{"compound": "clean m-HfO₂(001)", "system": "surface Hf atom (bonded to 6 O and H; 1.2 Å below the adsorbate-free surface's top heavy atom) beside intact adsorbed Si2H6, at a coverage of 0.95/nm²", "method": "r2SCAN ΔSCF on r2SCAN+rVV10 geometries", "remark": "its lab check passed, but had no case like this; the surface is metastable, as it has a lower form; at best metastable, as a reacted form is lower; a bond of the surface opens; less sure for a transition metal in a compound", "ΔEB(Hf 4f7/2) relative to the substrate line [eV]": 0.01, "initial-state contribution to the Hf 4f7/2 core-level shift relative to the substrate peak [eV]": -0.05, "screening component of the substrate-referenced hafnium 4f7/2 binding-energy shift [eV]": 0.06}